Computed values

## cobalt nickel silicide CoNiSi (space group Pnma), (010) face, 5.5 Å thick film
PBEsol results
surface energy per unit area: 2.64 J m-2

## CoPd intermetallic (space group R-3m), (11-20) face, 9.2 Å thick film
PBE results
remark: doubtful: it includes the strain energy of another functional's geometry
surface energy per unit area: 1.90 J m-2